Simulation summary

[r2SCAN] orthorhombic NaPt5Ge2 (Immm): states at the Fermi level per eV per atom of its element (Pt 5d) = 0.30, states at the Fermi level per eV per atom of its element (Ge 4s) = 0.039, states at the Fermi level per eV per atom of its element (Ge 4p) = 0.30